First-principles data

hexagonal Ru (elemental ruthenium) in P63/mmc, No. 194, S interstitial, most stable position, S coordination: 6 Ru, S source: S2(g) | r2SCAN+rVV10 on rescaled r2SCAN geometries (remark: not checked against measurements; the small cell strains the interstitial, raising its energy) | solution energy E_sol excluding zero-point energy: 3.30 eV | zero-point-corrected dissolution energy (zero-point term from r²SCAN): 3.36 eV
amorphous 2:1:3 indium-gallium-zinc oxide, O atom (bonded to 2 In and 1 Zn; 3.71 Å from the defect) at an O vacancy holding one H (charge -1; as H on metal; the missing O was bonded to 2 In and 2 Zn; nearest metals In at 1.4 Å, In at 2.3 Å, Zn at 2.4 Å, Zn at 3.1 Å and Zn at 3.1 Å) | r2SCAN (remark: such values missed their lab check; a learned potential made the glass; it may ionize in a larger cell; metals trap two of the electrons, and in HSE06 such forms are almost never as stable as charge +1) | ¹⁷O quadrupolar coupling constant C_Q: 4.97 MHz | ηQ: 0.11